hexagonal CrSnO₂ (space group P6₃/mmc), AFM ↑↓↑↓ by LDA -> magnetic moment 0.0 μB/atom
hexagonal RhCo₇ (space group P6̄m2), biaxially strained by -1.2% in the (112̄0) plane by PBEsol -> magnetic moment 1.5 μB/atom
monoclinic Cd₅Al₂ (space group C2/c) by r2SCAN (remark: doubtful) -> density of states within about 0.4 eV of the Fermi level 0.339 states/eV per atom
tetragonal Ta₄Re (space group I4/m), under an applied pressure of 15 GPa by PBEsol -> density of states within about 0.2 eV of the Fermi level 0.739 states/eV per atom